Calculated properties

| Formula | Space group | System | expt. | Method | Remark | Result |
|---|---|---|---|---|---|---|
| ZnBa2S3 | Pnma, No. 62 | -1.5% biaxial strain parallel to (001), zero out-of-plane strain | - | WC | - | hole mass (harmonic mean over directions) 0.660 m_e; energy relative to the unstrained cell 4.453 meV/atom; mean in-plane stress, positive in tension -1.935 GPa |
| InGaO3 | Cm | +2.4% biaxial strain in the (001) plane | - | PBEsol | doubtful | hole mass (harmonic mean over directions) 0.714 m_e |
| PtK2C2 | P-3m1, No. 164 | - | - | PW91 | doubtful | hole mass (harmonic mean over directions) 0.497 m_e |
| tin(II) bromide | Pnma, No. 62 | - | - | LDA | doubtful | hole mass (harmonic mean over directions) 1.799 m_e |
| SnSSe | Cm, No. 8 | uniaxial strain ε = +2% along [010] | - | PBE+D3(BJ) | - | hole mass (harmonic mean over directions) 0.766 m_e |
| La2ScAlO6 | C2/m | - | - | PBEsol | - | hole mass (harmonic mean over directions) 1.443 m_e |
| HgPtO2 | P2_1/c, No. 14 | - | - | PBEsol | - | hole mass (harmonic mean over directions) 0.817 m_e |
| ScGe2SbTe5 | P3m1 | - | - | LDA (VWN) | - | hole mass (harmonic mean over directions) 0.136 m_e |
| Sc2InGa2N5 | R-3m | - | - | LAK | - | hole mass (harmonic mean over directions) 0.760 m_e |
| MgCo3O4 | Amm2 | - | - | r2SCAN | not the ground state; doubtful | hole mass (harmonic mean over directions) 6.137 m_e |
| titanium dioxide | P3_221, No. 154 | +0.75% equibiaxial strain in (0001) | unstrained TiO2 (anatase, I41/amd): hole mass 0.8 m_e | PBEsol | doubtful | hole mass (harmonic mean over directions) 1.708 m_e |
| ZrCl4 | P2/c | - | - | LDA | doubtful | hole mass (harmonic mean over directions) 1.422 m_e |
| Mo4S3Se2Te3 | Pm, No. 6 | - | - | GLLB-SC | - | hole mass (harmonic mean over directions) 1.492 m_e |
| ZrSSe | - | two-dimensional structure, under an in-plane biaxial strain of +3% | - | GFN1-xTB (tight binding) | - | hole mass (harmonic mean over directions) 0.557 m_e; energy relative to the unstrained cell 14.71 meV/atom; mean in-plane stress, positive in tension 1.753 N/m |
| Pb2ZrTiO6 | Pmm2 | -1.2% biaxial strain in the (010) plane | - | LDA | doubtful | hole mass (harmonic mean over directions) 0.469 m_e |
| LiS2O2Cl | Imm2 | - | - | PBEsol+D3 | - | hole mass (harmonic mean over directions) 1.345 m_e |
| LiBGeO4 | I-4, No. 82 | - | - | r2SCAN | doubtful | hole mass (harmonic mean over directions) 4.090 m_e |
| CsCdP3O6 | R3 | - | - | mBJ | - | hole mass (harmonic mean over directions) 1.415 m_e |
| Cd7SeSTe5 | Cm, No. 8 | - | - | SCAN | - | hole mass (harmonic mean over directions) 0.188 m_e |
| Sn2HfMg3O9 | P4/mmm, No. 123 | - | - | mBJ | - | hole mass (harmonic mean over directions) 1.808 m_e |
| AlGa5N6 | R3, No. 146 | -2.4% biaxial strain parallel to (0001), zero out-of-plane strain | - | r2SCAN+rVV10 | - | hole mass (harmonic mean over directions) 0.566 m_e; energy relative to the unstrained cell 21.94 meV/atom; mean in-plane stress, positive in tension -13.50 GPa |
| SiO2 | C2/c | +3% uniaxial strain along [001], other dimensions held | - | revPBE+D3(BJ) | doubtful | hole mass (harmonic mean over directions) 1.918 m_e |
| ordered GeTe0.5Se0.5 | Pmc2_1, No. 26 | - | - | GLLB-SC | - | hole mass (harmonic mean over directions) 0.532 m_e |
| LaTlAsCl | R3m, No. 160 | - | - | PBEsol | - | hole mass (harmonic mean over directions) 0.794 m_e |
| TaBiSn2O6 | Pmm2, No. 25 | - | - | rVV10 | - | hole mass (harmonic mean over directions) 1.449 m_e |
| LiNaB2H8 | Amm2, No. 38 | - | - | PBE | - | hole mass (harmonic mean over directions) 1.387 m_e |
| KLaTi2O6 | Amm2 | +2% uniaxial strain along [100] | - | PBEsol | doubtful | hole mass (harmonic mean over directions) 1.157 m_e |
| MnCuO2 | P-1, No. 2 | +2.4% equibiaxial strain in (100) | - | TPSS | doubtful | hole mass (harmonic mean over directions) 2.267 m_e |
| Zn2GaAl3O8 | Cm | +0.8% biaxial strain in the (100) plane | - | PBEsol | doubtful | hole mass (harmonic mean over directions) 1.481 m_e |
| GaAlPSb | Pm | - | - | PBE | doubtful: the gap is so narrow that the bands may be inverted | hole mass (harmonic mean over directions) 0.129 m_e |
| TiSiC2 | P3m1, No. 156 | - | - | LAK | - | hole mass (harmonic mean over directions) 1.782 m_e |
| MgCd3S2Se2 | Cm | -1% biaxial strain in the (001) plane | - | PW91 | - | hole mass (harmonic mean over directions) 0.302 m_e; energy relative to the unstrained cell 1.071 meV/atom; mean in-plane stress, positive in tension -0.626 GPa |